DFT results

compound, system, method, remark, NQCC C_Q for ¹⁷O [MHz]
low-density non-crystalline InGaZnO4 (mass density 4.75 g/cm³), "O atom (bonded to 2 In and 2 Zn; 2.76 Å from the defect) at an O vacancy holding two H (charge 0; as two H on metals; the missing O was bonded to 1 In and 3 Zn; nearest metals Zn at 1.9 Å, In at 2.0 Å, Zn at 2.1 Å, Zn at 2.9 Å and Zn at 3.1 Å)", LAK on r²SCAN geometries, such values missed their lab check; a learned potential made the glass, 2.23